Computed values

Compound & Space group & System & Functional & Remark & Result \\
\hline
cassiterite (SnO2) & - & interstitial vanadium diffusion, path: the lowest for long-range travel along one line, charge +4 & DFT (PBEsol) & the supercell may bias an open shell's anisotropy; not checked against measurements & slope of migration energy vs. tensile biaxial strain in the (001) plane -64 meV/%; dE_m/dε (uniaxial stress ∥ [100], tensile ε > 0) -12 meV/% \\
B4 ZnO & - & interstitial platinum (Pt_{i}) diffusion, path: the lowest for long-range travel within one plane, charge +1 & r2SCAN meta-GGA & a rival form or path lies close; the supercell may bias an open shell's anisotropy; not checked against measurements & slope of migration energy vs. tensile biaxial strain in the (001) plane -32 meV/%; lowest (signed) strain coefficient of the migration energy among orientations, under uniaxial tension along [100] -31 meV/%; maximum strain derivative of the migration barrier over orientations, uniaxial stress along [100] (tensile strain positive) 6 meV/% \\
rhombohedral LaAlO3 & R-3c & interstitial ruthenium (Ru_{i}) diffusion, path: the lowest for long-range travel, charge +1 & HSE06 hybrid DFT & rough, as the host's stress is far from linear; a rival form or path lies close; the supercell may bias an open shell's anisotropy; an unconfirmed saddle; depends on the cell's size; not checked against measurements & slope of migration energy vs. tensile biaxial strain in the (001) plane 29 meV/%; lowest (signed) strain coefficient of the migration energy among orientations, under uniaxial tension along [100] -86 meV/%; maximum strain derivative of the migration barrier over orientations, uniaxial stress along [100] (tensile strain positive) 158 meV/% \\
cubic Sc2O3 & Ia-3 & Fe migration by the vacancy mechanism, path: the lowest for long-range travel, on Sc's site, paired with a vacancy of Sc, charge -3 & r2SCAN meta-GGA & a rival form or path lies close; the supercell may bias an open shell's anisotropy; not checked against measurements & lowest slope of migration energy vs. tensile biaxial strain in the (001) plane among hop orientations -39 meV/%; biaxial strain sensitivity of the activation energy for migration, (001) plane, tension positive, signed maximum over orientations 128 meV/%; lowest (signed) strain coefficient of the migration energy among orientations, under uniaxial tension along [110] -60 meV/%; maximum strain derivative of the migration barrier over orientations, uniaxial stress along [110] (tensile strain positive) 94 meV/% \\
zircon-type HfSiO4 & - & interstitial ruthenium (Ru_{i}) diffusion, path: the lowest for long-range travel along one line, charge +2 & r2SCAN meta-GGA & a change of spin could lower the barrier; the supercell may bias an open shell's anisotropy; a doubtful electronic state; not checked against measurements & slope of migration energy vs. tensile biaxial strain in the (001) plane -258 meV/%; dE_m/dε (uniaxial stress ∥ [100], tensile ε > 0) -122 meV/% \\